## interstitial O near the interface of amorphous Al2O3 on amorphous SiO2, 2.7 Å into the amorphous Al2O3 from interface 1, bonded to 1 Al + 1 Si at charge 0, bonded to 3 Al at charge -2
DFT-r2SCAN results
remark: one site in one model; includes a wider rearrangement of the stack; the defect moves or rebonds away from this site; not converged with the cell's size; the same calculation in HSE06 missed its lab check
E(0/-2) − E_V, with E_V of amorphous Al2O3: 0.32 eV